Calculations on the (0001) surface of C40 NbSi2 [P6222] (8.8 Å film) with PET-MAD-S 1.6 (machine-learned potential) yield a surface energy σ of 2.25 J m⁻².